Crystal  Symmetry  Functional  Remark  Maximum site-projected spin moment [Bohr magnetons]
CaMnF6  C2/m  r2SCAN+rVV10  doubtful: it relaxed to a cell whose proportions differ from the given one's by over 8%  2.560